Computed values

- (100)-oriented InPO4 surface [I-4], 5.2-Å-thick slab: BEEF-vdW (remark: doubtful: it includes the strain energy of another functional's geometry) γ_surf 0.4 J m-2